First-principles data

| Formula | Symmetry | Case | Theory | Remark | CBM effective mass [mₑ] |
|---|---|---|---|---|---|
| magnesium zinc oxide MgZn5O6 | P-3m1 | ε = -3% along [11-20], all other strain components zero | WC | - | 0.23 |
| LiBiTi2O6 | R3 | -1% biaxial strain in the (0001) plane | r2SCAN meta-GGA | - | 1.65 |
| RbBe2BO3F2 | R32 | ε = -3% along [0001], all other strain components zero | mBJ | - | 0.64 |
| LuAP | R-3 | - | WC | - | 0.46 |
| zinc gallium scandium oxide Zn2GaSc3O8 | Cm | keeping the Zn2GaAl3O8 lattice | DFT (PBE) | - | 0.45 |
| NaAgLi2H8N4 | C2 | +3.6% uniaxial strain along [001], other dimensions held | DFT (PBEsol) | - | 0.57 |
| SnHg2Zn2S5 | Imm2 | - | DFT (PBEsol) | - | 0.35 |
| B2NP | Amm2 | - | GFN1-xTB (tight binding) | - | 0.56 |
| ordered Sn0.25Ge0.75Cl2 | P-6m2 | - | rev-vdW-DF2 | - | 1.42 |
| t-hafnium oxide | - | -3.6% biaxial strain in (100), no Poisson relaxation | GLLB-SC | - | 0.88 |
| lead calcium hafnium oxide PbCaHf2O6 | I-42m | - | DFT (PBE) | doubtful | 0.45 |
| B1 lithium chloride | - | - | SCAN | - | 0.47 |